Computed values

Q: What does r2SCAN+rVV10 give for anatase-phase GeO2 (I41/amd structure at its equilibrium lattice parameters) (remark: not checked against measurements)?
A: The average distance from Ge to its bonded neighbors is 1.885 Å and the effective CN of Ge atoms is 6.